[r2SCAN] CrMnB4 (Immm): formation energy from the elements = -0.3 eV per atom
[r2SCAN+rVV10] VSbTe4 (C2/m): V–Te nearest-neighbor distance = 2.74 Å, Sb–Te nearest-neighbor distance = 2.95 Å
[r2SCAN] Ta5VW2 (I4/mmm): orbital-resolved DOS at EF for Ta 5d (eV⁻¹ per Ta atom) = 0.76, orbital-resolved DOS at EF for V 3d (eV⁻¹ per V atom) = 1.07, orbital-resolved DOS at EF for W 5d (eV⁻¹ per W atom) = 0.88
[r2SCAN+rVV10] PbPtH2F8 (C2/m): electron effective mass mn* (density of states) = 3.5 mₑ, Nc at 300 K = 1.7e+20 per cm³, CB1–CB2 separation = 0.47 eV, hole mass = 1.6 mₑ, hole DOS mass mdh = 5.4 mₑ, effective density of states in the valence band at 300 K = 3.1e+20 per cm³
[r2SCAN] Y5Si2Sb (I4/mcm) (remark: metallic, and in good metals electrons carry most of the heat): bulk/shear modulus ratio = 1.77, compressional wave velocity = 4.69 km s⁻¹, transverse speed of sound = 2.66 km s⁻¹, Debye velocity = 2.96 km s⁻¹, Debye temperature = 298 K, minimum lattice thermal conductivity = 0.64 W/(m·K)
[r2SCAN] Y5AgAl4 (P4/mmm): ρλ figure of merit along the worst transport axis = 61.1 ×10⁻¹⁶ Ω m²
[r2SCAN] MnCoSi2 (P21): plasma frequency ωp = 1.44 eV, Fermi velocity vF (rms) = 1.88 ×10⁵ m/s, electrical resistivity times electron MFP = 51.3 ×10⁻¹⁶ Ω m², lowest free-carrier plasma energy = 1.23 eV, maximum Drude plasma frequency = 1.53 eV, product of bulk resistivity and mean free path (ρ0λ) along the optimal axis = 46.3 ×10⁻¹⁶ Ω m²
[r2SCAN] CaLaAu (I4mm): formation energy from the elements = -0.6 eV per atom
[r2SCAN] TiNb3S6 (P6322): fractional change in magnetic moment per fractional change in volume = 0.70, bulk modulus (K) = 95.5 GPa
[HSE06] Na2(NH3)H2 (Cm): calculated bandgap energy = 4.2 eV
[r2SCAN] Eu2FeH6 (Fm-3m): electron effective mass m* = 1.80 mₑ
[r2SCAN] Ca2Au7Sn2 (C2/m): 450 nm reflectance = 56 %, 550 nm reflectance = 62 %, 633 nm reflectance = 65 %, 650 nm reflectance = 66 %
[r2SCAN+rVV10 shifted to the HSE06 gap] Au3NbTe2Se2 (Cmm2): RI at 589 nm (along a) = 4.09, n (E ∥ b, λ = 589 nm) = 4.11, refractive index nc at 589 nm = 4.10
[r2SCAN+rVV10] smirnite (Bi2O2(TeO3)): in-plane me* = 0.62 mₑ, electron effective mass mn* (density of states) = 0.92 mₑ, Nc at 300 K = 2.2e+19 per cm³, CB1–CB2 separation = 0.95 eV, hole mass = 1.8 mₑ, hole mass mh along the layers = 2.5 mₑ
[r2SCAN] Y3Mg3Rh2Cu (P-62m): compression modulus = 78 GPa
[HSE06] TlYBi2O6 (R3): calculated Eg^dir = 3.81 eV, calculated SOC-corrected band gap = 3.50 eV, calculated smallest direct gap including spin–orbit coupling (SOC) = 3.63 eV
[r2SCAN] BiGaO3 (Cm): electron mass 2° off the ab-plane normal = 0.44 mₑ, electron effective mass perpendicular to that direction = 0.38 mₑ
[r2SCAN] Ca2Au7Zn12 (P-6): Au–Zn nearest-neighbor distance = 2.56 Å, Ca–Au nearest-neighbor distance = 3.15 Å, Ca–Zn nearest-neighbor distance = 3.25 Å
[r2SCAN+rVV10] C6H3N2SBr (P-1): bulk/shear modulus ratio = 2.06, compressional wave velocity = 3.03 km s⁻¹, transverse speed of sound = 1.65 km s⁻¹, Debye velocity = 1.84 km s⁻¹, Debye temperature = 235 K, minimum lattice thermal conductivity = 0.65 W/(m·K)
[r2SCAN] NbPd15Zn4 (P4/mmm): formation energy from the elements = -0.4 eV per atom
[r2SCAN] La2Rh2Ir3B4 (Fmmm): zz component of the La electric-field-gradient tensor in its principal axis system = -19.9 ×10²¹ V/m², EFG asymmetry (La) = 0.85, La quadrupolar coupling constant CQ (absolute value) = 99.0 MHz, highest NQR transition frequency for La = 19.6 MHz, zz component of the Rh electric-field-gradient tensor in its principal axis system = 5.63 ×10²¹ V/m², EFG asymmetry (Rh) = 0.10
[r2SCAN+rVV10] C8H8ClNO6 (P-1): H–O nearest-neighbor distance = 0.99 Å, H–N nearest-neighbor distance = 1.02 Å, C–H nearest-neighbor distance = 1.08 Å, C–O nearest-neighbor distance = 1.22 Å, dNN(C–C) = 1.34 Å, O–Cl nearest-neighbor distance = 1.44 Å
[r2SCAN] Ca2Cu17 (R-3m): ε2^inter(0.5 eV) = 91, ε2^inter(0.75 eV) = 47, ε2^inter(1 eV) = 38, ε2^inter(1.25 eV) = 16, ε2^inter(1.5 eV) = 9.2, ε2^inter(2 eV) = 8.7
[r2SCAN+rVV10] Cs3GeTe3 (C2/c): hole effective mass at 23° from the c* axis = 1.7 mₑ, hole mass mh at 6 degrees from [10−1] = 7.2 mₑ, hole effective mass along b = 16 mₑ